Ba2MnSi2O7 (P-421m), ion: Cu, by: interstitial, directions: 1 by a learned potential (on structures that it relaxed and DFT didn't) -> migration barrier for interstitial Cu along the easiest path, by a learned potential 0.599 eV
barium metavanadate (C222, #21), ion: Cu, by: interstitial, directions: 1 by a learned potential (on structures that it relaxed and DFT didn't) -> migration barrier for interstitial Cu along the easiest path, by a learned potential 0.263 eV
orthorhombic strontium plumbate, ion: Cu, by: interstitial, directions: 1 by a learned potential (on structures that it relaxed and DFT didn't) -> migration barrier for interstitial Cu along the easiest path, by a learned potential 0.469 eV
Zn$_2$VO$_4$ (Imma, #74), ion: Cu, by: interstitial, directions: 1 by a learned potential (on structures that it relaxed and DFT didn't) -> migration barrier for interstitial Cu along the easiest path, by a learned potential 0.54 eV
ilmenite-type ZnGeO3 (R-3), ion: Cu, by: interstitial, directions: 1 by a learned potential (on structures that it relaxed and DFT didn't) -> migration barrier for interstitial Cu along the easiest path, by a learned potential 0.985 eV
melilite-type barium magnesium disilicate, ion: Cu, by: interstitial, directions: 1 by a learned potential (on structures that it relaxed and DFT didn't) -> migration barrier for interstitial Cu along the easiest path, by a learned potential 0.529 eV
Sr$_2$MgGe$_2$O$_7$ melilite, ion: Cu, by: interstitial, directions: 1 by a learned potential (on structures that it relaxed and DFT didn't) -> migration barrier for interstitial Cu along the easiest path, by a learned potential 1.21 eV
NdNiB5O10 (P21/c), ion: Cu, by: interstitial, directions: 1 by a learned potential (on structures that it relaxed and DFT didn't) -> migration barrier for interstitial Cu along the easiest path, by a learned potential 1.017 eV
bixbyite indium(III) oxide (Ia-3, #206), ion: Cu, by: interstitial, directions: 1 by a learned potential (on structures that it relaxed and DFT didn't) -> migration barrier for interstitial Cu along the easiest path, by a learned potential 0.33 eV
ScTi9N9 (P-1), ion: Cu, by: interstitial, directions: 1 by a learned potential (on structures that it relaxed and DFT didn't) -> migration barrier for interstitial Cu along the easiest path, by a learned potential 5.45 eV
CaMn2O4 (Pbcm), ion: Cu, by: interstitial, directions: 1 by a learned potential (on structures that it relaxed and DFT didn't) -> migration barrier for interstitial Cu along the easiest path, by a learned potential 1.782 eV